Calculated properties

We ran r2SCAN+rVV10 on melt-quenched amorphous Hf0.62Sr0.23Lu0.15O1.7 (remark: a learned potential made the glass) and found that its density ρ is 8.234 g/cc, its Young's modulus (Y) is 123.092 GPa, its average cation coordination number is 6.332, its average bond length d_avg is 2.249 Å and its formation energy E_f is -3.668 eV atom⁻¹.
We ran r2SCAN+rVV10 on amorphous Zr54Al23Sc23 oxide (remark: a learned potential made the glass) and found that its harmonic specific heat at 500 K is 0.646 J g⁻¹ K⁻¹ and its harmonic specific heat at 600 K is 0.670 J g⁻¹ K⁻¹.
When melt-quenched amorphous La0.61Si0.39O1.7 is calculated with r2SCAN+rVV10 (remark: a learned potential made the glass), the density ρ is 5.12 g/cc.
We ran r2SCAN+rVV10 on melt-quenched amorphous Te0.65Sb0.19As0.09Se0.07 (remark: a learned potential made the glass; its conductivities tend to be high) and found that its κ_min (Cahill-Pohl, 300 K) is 0.23 W/m-K, its high-temperature limit of the Cahill-Pohl minimum thermal conductivity is 0.23 W/m-K, its compressional wave velocity is 2.17 km/s and its transverse acoustic velocity is 1.15 km/s.
We ran r2SCAN+rVV10 on melt-quenched amorphous Si0.47B0.34P0.19O1.93 (remark: a learned potential made the glass) and found that its harmonic specific heat at 100 K is 0.286 J g⁻¹ K⁻¹, its harmonic specific heat at 150 K is 0.434 J g⁻¹ K⁻¹, its harmonic specific heat at 200 K is 0.562 J g⁻¹ K⁻¹, its harmonic specific heat at 250 K is 0.673 J g⁻¹ K⁻¹, its harmonic specific heat at 300 K is 0.768 J g⁻¹ K⁻¹ and its harmonic specific heat at 400 K is 0.918 J g⁻¹ K⁻¹.
When melt-quenched amorphous Si0.63La0.37O1.81 is calculated with HSE06 (remark: a learned potential made the glass), the calculated bandgap energy with band tails included is 5.844 eV.
When melt-quenched amorphous aluminum silicon oxynitride (Al0.77Si0.23O0.646N0.646) is calculated with r2SCAN+rVV10 (remark: a learned potential made the glass), the mean Z*_Al is 2.74 e, the mean Z*_N is -2.33 e, the mean Z*_O is -2.03 e and the mean Z*_Si is 3.08 e.
When melt-quenched amorphous BNH (atomic ratio B:N:H = 46:46:8, 2.975 g/cm3) is calculated with r2SCAN+rVV10 (remark: a learned potential made the glass; the glass is under strong stress; this method failed its lab check; its conductivities tend to be low), the Allen–Feldman thermal conductivity κAF at 300 K is 2.05 W/m-K and the Dth at 300 K is 0.861 mm²/s.
We ran r2SCAN+rVV10 on melt-quenched amorphous Al0.72Si0.28O1.64 (remark: a learned potential made the glass) and found that its harmonic specific heat at 500 K is 1.00 J g⁻¹ K⁻¹ and its harmonic specific heat at 600 K is 1.06 J g⁻¹ K⁻¹.
We ran r2SCAN+rVV10 on melt-quenched amorphous Te0.54Sn0.24Ga0.22 (remark: a learned potential made the glass) and found that its clamped-ion relative permittivity is 15.9 and its static dielectric constant (electronic + ionic) is 32.4.
When amorphous Si61N39 at 2.563 g/cm³ is calculated with r2SCAN with HSE06's shift (remark: a learned potential made the glass; this method failed a lab check: refractive index), the refractive index (633 nm) is 3.028.
When melt-quenched amorphous Se0.58As0.17Te0.13S0.12 is calculated with r2SCAN+rVV10 (remark: a learned potential made the glass; this method failed its lab check; its conductivities tend to be low), the vibrational thermal conductivity at 600 K in the Allen–Feldman model is 0.134 W/m-K.